DFT results

1. chalcopyrite CuAlS2 (I-42d): r2SCAN meta-GGA theoretical density 3.50 g cm⁻³, energy relative to the most stable decomposition products -62 meV atom⁻¹, crystal binding energy relative to isolated atoms 4.32 eV atom⁻¹ [lab value: density 3.47 g/cm³ (chalcopyrite)]
2. CaCdO2 (R-3m): r2SCAN meta-GGA theoretical density 5.75 g cm⁻³, energy relative to the most stable decomposition products 1 meV atom⁻¹, crystal binding energy relative to isolated atoms 4.46 eV atom⁻¹
3. B82-Zr2Al (P63/mmc): DFT (PBEsol) theoretical density 5.81 g cm⁻³, energy relative to the most stable decomposition products 22 meV atom⁻¹, DOS at the Fermi level 0.89 per eV per atom [lab value: Zr2Al (phase not stated): density 5.654 g/cm³ (X-ray density)]
4. Ag2LiSbSeS3 (Pc): r2SCAN meta-GGA theoretical density 4.47 g cm⁻³, energy relative to the most stable decomposition products 23 meV atom⁻¹, crystal binding energy relative to isolated atoms 3.09 eV atom⁻¹
5. PtGeS (Pca21): r2SCAN+rVV10 theoretical density 9.79 g cm⁻³, energy relative to the most stable decomposition products -221 meV atom⁻¹, crystal binding energy relative to isolated atoms 5.11 eV atom⁻¹
6. TiCu2Te3 (Pmmn): r2SCAN+rVV10 theoretical density 5.99 g cm⁻³, crystal binding energy relative to isolated atoms 3.88 eV atom⁻¹
7. Bi2YLi (P4/nmm): r2SCAN meta-GGA theoretical density 8.08 g cm⁻³, energy relative to the most stable decomposition products 49 meV atom⁻¹, crystal binding energy relative to isolated atoms 3.30 eV atom⁻¹, DOS at the Fermi level 0.31 per eV per atom
8. SnKAsTe (P4/mbm): r2SCAN+rVV10 theoretical density 4.78 g cm⁻³, energy relative to the most stable decomposition products 95 meV atom⁻¹, crystal binding energy relative to isolated atoms 2.99 eV atom⁻¹
9. BeZrSi (P63/mmc): r2SCAN meta-GGA theoretical density 4.89 g cm⁻³, energy relative to the most stable decomposition products -106 meV atom⁻¹, crystal binding energy relative to isolated atoms 5.50 eV atom⁻¹, DOS at the Fermi level 0.14 per eV per atom [lab value: density 4.95 g/cm³ (filled NiAs type, X-ray diffraction)]
10. Al3InO6 (Pna21): r2SCAN meta-GGA theoretical density 4.81 g cm⁻³, energy relative to the most stable decomposition products 44 meV atom⁻¹, crystal binding energy relative to isolated atoms 5.92 eV atom⁻¹
11. SnAuPt2Sc3Sb2 (P3m1): r2SCAN meta-GGA theoretical density 9.20 g cm⁻³, energy relative to the most stable decomposition products 7 meV atom⁻¹, crystal binding energy relative to isolated atoms 5.04 eV atom⁻¹
12. VCr3B8 (Pm): DFT (PBEsol) theoretical density 5.21 g cm⁻³, energy relative to the most stable decomposition products 36 meV atom⁻¹, DOS at the Fermi level 0.47 per eV per atom
13. V3Mn3Mg7O13 (R3): r2SCAN meta-GGA theoretical density 4.55 g cm⁻³, energy relative to the most stable decomposition products 66 meV atom⁻¹, crystal binding energy relative to isolated atoms 5.33 eV atom⁻¹
14. Ge2Te3 (P63/mcm), no spin: r2SCAN+rVV10 theoretical density 5.17 g cm⁻³, crystal binding energy relative to isolated atoms 3.14 eV atom⁻¹
15. Cu4CaBaO8 (Cmmm): r2SCAN meta-GGA theoretical density 4.68 g cm⁻³, energy relative to the most stable decomposition products 54 meV atom⁻¹, crystal binding energy relative to isolated atoms 4.45 eV atom⁻¹
16. TaNaTeO6 (Imma): r2SCAN meta-GGA theoretical density 5.25 g cm⁻³, crystal binding energy relative to isolated atoms 5.20 eV atom⁻¹
17. LiC5 (C2/m): r2SCAN meta-GGA theoretical density 2.24 g cm⁻³, energy relative to the most stable decomposition products 19 meV atom⁻¹, crystal binding energy relative to isolated atoms 6.62 eV atom⁻¹, DOS at the Fermi level 0.16 per eV per atom
18. Tl3CsBr4 (Pm-3m): r2SCAN+rVV10 theoretical density 5.71 g cm⁻³, energy relative to the most stable decomposition products 60 meV atom⁻¹, crystal binding energy relative to isolated atoms 2.89 eV atom⁻¹
19. SbAsTe3 (Pnma): r2SCAN+rVV10 theoretical density 6.01 g cm⁻³, energy relative to the most stable decomposition products 46 meV atom⁻¹, crystal binding energy relative to isolated atoms 2.68 eV atom⁻¹
20. HoYO4 (Cm): r2SCAN meta-GGA theoretical density 6.92 g cm⁻³, energy relative to the most stable decomposition products 1 meV atom⁻¹
21. Re2RbO6 (Fd-3m): r2SCAN meta-GGA theoretical density 6.92 g cm⁻³, energy relative to the most stable decomposition products 94 meV atom⁻¹, crystal binding energy relative to isolated atoms 5.42 eV atom⁻¹, DOS at the Fermi level 0.29 per eV per atom
22. HgCaO2 (R-3m): r2SCAN+rVV10 theoretical density 6.68 g cm⁻³, energy relative to the most stable decomposition products -92 meV atom⁻¹, crystal binding energy relative to isolated atoms 4.11 eV atom⁻¹
23. V2Nb2SrO11 (Cc): r2SCAN meta-GGA theoretical density 3.89 g cm⁻³, energy relative to the most stable decomposition products -3 meV atom⁻¹, crystal binding energy relative to isolated atoms 6.32 eV atom⁻¹
24. V3B7O13I (F-43c): r2SCAN+U theoretical density 4.07 g cm⁻³, energy relative to the most stable decomposition products -15 meV atom⁻¹
25. Be2SiS4 (Pmn21): r2SCAN meta-GGA theoretical density 2.39 g cm⁻³, crystal binding energy relative to isolated atoms 4.42 eV atom⁻¹
26. Al3Si2 (Pmma): DFT (PBEsol) theoretical density 2.55 g cm⁻³, energy relative to the most stable decomposition products 76 meV atom⁻¹, DOS at the Fermi level 0.31 per eV per atom
27. Th6Y3N8 (P-31m): r2SCAN meta-GGA theoretical density 9.97 g cm⁻³, energy relative to the most stable decomposition products 81 meV atom⁻¹, crystal binding energy relative to isolated atoms 6.71 eV atom⁻¹, DOS at the Fermi level 0.40 per eV per atom
28. RhZrSi (P-62m): DFT (PBEsol) theoretical density 7.86 g cm⁻³, energy relative to the most stable decomposition products 39 meV atom⁻¹, DOS at the Fermi level 0.75 per eV per atom
29. MnYAsO6 (P312): r2SCAN meta-GGA theoretical density 5.18 g cm⁻³, crystal binding energy relative to isolated atoms 5.42 eV atom⁻¹
30. SrCa2O3 (P-3m1): r2SCAN meta-GGA theoretical density 4.02 g cm⁻³, energy relative to the most stable decomposition products 25 meV atom⁻¹, crystal binding energy relative to isolated atoms 5.53 eV atom⁻¹
31. LiSe (P63/mmc): r2SCAN+D4 theoretical density 3.72 g cm⁻³, energy relative to the most stable decomposition products 81 meV atom⁻¹, DOS at the Fermi level 0.32 per eV per atom
32. KAsS2 (Cc): r2SCAN+rVV10 theoretical density 2.71 g cm⁻³, energy relative to the most stable decomposition products -26 meV atom⁻¹, crystal binding energy relative to isolated atoms 3.32 eV atom⁻¹